First-principles data

A surface Mg atom (bonded to 5 O, and to N of the adsorbate; 0.1 Å above the adsorbate-free surface's top heavy atom; one of 2 alike) beside intact adsorbed N2H4 on clean MgO(100) slab (surface coverage 0.71 nm⁻²) was studied in PBEsol ΔSCF on r²SCAN+rVV10 geometries, where its Mg 2p3/2 binding energy shift relative to the substrate peak equals 0.62 eV.